| crystal | symmetry | system | theory | volume [A^3/atom] |
|---|---|---|---|---|
| SiC3 | No. 160 | -0.75% (0001) biaxial strain | GFN1-xTB (tight binding) | 8.2 |